Computed values

When Li6CSe in P-6m2 is calculated with optB86b-vdW, the computed E$_{gap}$ is 0.00 eV.

We ran DFT-PBEsol on NiAl (nickel monoaluminide) in #123 (lattice fixed to that of TiAl) and found that its mean NN distance is 2.797 Å and its mean distance d$_{avg}$ of the 12 nearest atoms from the Ni site is 2.815 Å.

When spinel magnesium thioindate is calculated with DFT (r2SCAN) (remark: without LO-TO splitting), the top zone-centre optical mode is 357 1/cm.

When ZrPbS4 in P3m1 is calculated with DFT (LDA) (remark: doubtful: it includes the strain energy of another functional's geometry), the formation energy from the elements is -0.88 eV atom⁻¹.

We ran MACE-MPA-0 (machine-learned potential) on Li$_{2}$Nb$_{2}$S$_{7}$Sr in #139 (remark: without LO-TO splitting) and found that its top zone-centre optical mode is 411 1/cm.

When Pb$_{3}$STe$_{2}$ in #139 (biaxial ε$_{∥}$ = -1.6%, (001) plane) is calculated with DFT (r2SCAN), the directional harmonic mean hole mass ⟨1/m$_{h}$*⟩⁻¹ is 0.108 m0, the energy relative to the unstrained structure is 6.786 meV/atom and the direction-averaged in-plane stress σ$_{ip}$ (positive for tension) is -2.161 GPa.

We ran DFT-PBE on Cd$_{3}$Ga$_{2}$Pt$_{3}$ in #25 and found that its a-axis lattice constant is 4.162 Å, its lattice constant b is 7.327 Å, its unit-cell parameter c is 4.895 Å, its calculated density is 11.81 g/cm3 and its mean NN distance is 2.623 Å.

When BiCdGeN in #156 is calculated with DFT-PBEsol, the stiffness matrix element C44 is -1.22 GPa.

When TaNbC2 in P-6 (-1.5% biaxial strain in the (0001) plane) is calculated with DFT (LDA), the mean atomic volume is 11.6 Å³/atom.

When Mo in Fm-3m is calculated with WC, the computed E$_{gap}$ is 0.00 eV. Measurements on Mo (phase not stated) find a band gap of 0 eV (a metal, no gap).

When As$_{2}$Cd$_{2}$Sr in #164 (+1% [1-100] uniaxial strain) is calculated with DFT-PBE, the computed direct gap E$_{g}$,dir is 0.226 eV.

We ran PET-MAD-S 1.6 (machine-learned potential) on ordered Si$_{2.5}$Ge$_{0.5}$P$_{4}$ in #6 and found that its mean atomic volume is 20.6 Å³/atom.